Y2Au2Zn3 intermetallic (space group C2/m, monoclinic), Mössbauer signal from 197Au nuclei
functional: r2SCAN meta-GGA
Mössbauer quadrupole splitting of gold: 1.61 mm/s
principal component of the electric field gradient at the gold site: 14.5 ×10²¹ V/m²
electric field gradient asymmetry η at the gold nucleus: 0.55

MgPtAu intermetallic (space group Cmcm, orthorhombic)
functional: r2SCAN meta-GGA
principal component of the electric field gradient at the platinum site: 15.1 ×10²¹ V/m²
electric field gradient asymmetry η at the platinum nucleus: 0.13

Y3NTe3 (space group P21/c, monoclinic)
functional: r²SCAN + SOC
intrinsic carrier density at 600 K: 2.5e+14 cm⁻³

W2MoTe4Se2 (space group P3m1, trigonal)
functional: r²SCAN+rVV10 and r²SCAN
polaron effective mass mp* (holes): 0.76 mₑ

SrRh2GeAs (space group I4mm, tetragonal)
functional: r2SCAN meta-GGA
distance to the convex hull: 4 meV atom⁻¹

HfTi2Sn intermetallic (space group Cmcm, orthorhombic)
functional: r2SCAN meta-GGA
electron population outside the atomic regions per formula unit: 0.20

iron titanium silicide Fe2TiSi (space group Fm-3m, cubic)
functional: HSE06 + SOC
intrinsic carrier density at 900 K: 1.9e+15 cm⁻³

orthorhombic AlGaN2(010) [wurtzite (10-10)]/orthorhombic CaPtO3(001) junction
functional: r²SCAN+rVV10 with HSE06 band edges
band offset VBM(AlGaN2) − VBM(CaPtO3): -0.38 eV
band offset CBM(AlGaN2) − CBM(CaPtO3): 0.91 eV

Rb2AcOsO6 (space group Fm-3m)
functional: r2SCAN meta-GGA
asymptotic Curie temperature: 138 K

ScNiIrSi2 (space group I-4m2), 193Ir Mössbauer spectrum
functional: r2SCAN meta-GGA
Mössbauer quadrupole splitting of iridium: -0.57 mm/s
principal component of the electric field gradient at the iridium site: -3.72 ×10²¹ V/m²
electric field gradient asymmetry η at the iridium nucleus: 0.07

cubic CuBr(100)/cubic C(100) junction
functional: r²SCAN+rVV10 with HSE06 band edges
band offset VBM(CuBr) − VBM(C): 0.68 eV
band offset CBM(CuBr) − CBM(C): -2.44 eV

barium praseodymium cobalt sulfide BaPr2CoS5 (space group I4/mcm, tetragonal)
functional: r2SCAN meta-GGA
mean Ba Bader volume: 26.3 Å3
mean Pr Bader volume: 19.1 Å3
mean Co Bader volume: 12.4 Å3
mean S Bader volume: 27.3 Å3

LaAg3P2S8 (space group C2/c, monoclinic), arsenic incorporated on the sulfur sublattice (AsS), frac. coords [0.13, 0.05, 0.02], Wyckoff symbol 8f
functional: HSE06 hybrid DFT
(+1/0) donor level above the valence band: 0.36 eV

strontium tin phosphide SrSnP (space group P4/nmm, tetragonal)
functional: HSE06 + SOC
undoped Seebeck coefficient at 600 K in the density-of-states scattering model: -6 μV K⁻¹
undoped Seebeck coefficient at 900 K in the density-of-states scattering model: -9 μV K⁻¹

LaAgAu intermetallic (space group Immm, orthorhombic)
functional: r2SCAN meta-GGA
principal component of the electric field gradient at the gold site: 31.3 ×10²¹ V/m²
electric field gradient asymmetry η at the gold nucleus: 0.09
absolute value of the nuclear quadrupole coupling constant of gold: 414 MHz
maximum gold nuclear quadrupole resonance (NQR) frequency: 207 MHz

yttrium vanadium oxide YVO4 (space group I41/amd, tetragonal), based on the r2SCAN crystal structure
functional: G0W0 from PBE
computed direct gap Eg^dir: 4.96 eV
expt.: band gap = 3.7 eV (host lattice of activated phosphor)